r²SCAN run on tetragonal FeNiPt2 (P4/mmm) finished: magnetic moment per atom = 1.3 Bohr magnetons per atom
r²SCAN run on α-Sr2V2O7 (P-1) finished: magnetic moment per atom = 0.0 Bohr magnetons per atom